[r2SCAN] IrRuMnTa [F-43m]: colour parameter L* = 78, CIELAB red-green coordinate a* = -3, b* coordinate in CIELAB colour space = -3, chroma C* = 4
[r2SCAN] YSc3Pd2 [Pmc21]: colour parameter L* = 75, CIELAB red-green coordinate a* = 3, b* coordinate in CIELAB colour space = 7, chroma C* = 7